Formula & Space group & System & Functional & Remark & Result \\
\hline
NaAgS & F-43m & - & PET-MAD-S 1.6+D3(BJ) (machine-learned potential) & - & volume 20.1 Å³/atom \\
tetragonal Sn2Ru2LaCa & No. 99 & (001) plane strained biaxially by +3% & HSE12s & - & density of states within about 0.2 eV of the Fermi level 0.433 states/eV per atom; energy relative to the unstrained cell 25.39 meV/atom; mean in-plane stress, positive in tension 5.423 GPa \\
trigonal Al3InP4 & No. 156 & - & SG4 & without LO-TO splitting & highest zone-center phonon 453 cm-1 \\
tetragonal ZnRh2Nb & No. 139 & - & DFT (r2SCAN) & - & formation energy -0.59 eV/atom \\